Compound & Symmetry & Method & Magnetic moment [μB per atom] \\
\hline
Zn(NH$_{3}$)CN$_{2}$ & Fdd2, orthorhombic & r²SCAN+rVV10 & 0.00 \\